DFT results

Sc4SnS7 (space group P-3m1); vdW-DF2 (remark: without LO-TO splitting); highest zone-center phonon: 333 cm⁻¹